Calculated properties

[PET-OMat-S (machine-learned potential)] CaMgPd2Si2 in P-3m1: atomic volume = 18 Å^3/atom
[HSE06+D3] orthorhombic GaB3N2As2 in Pmm2, no. 25: atomic volume = 15 Å^3/atom
[r2SCAN+D3(BJ)] monoclinic C6H10S2 in P2_1/c, no. 14, under biaxial strain of -1.5% in the (001) plane: atomic volume = 10 Å^3/atom
[GGA-PBEsol] monoclinic Ta2Nb9 in C2/m, no. 12, +1.5% uniaxial deformation along [001]: atomic volume = 18 Å^3/atom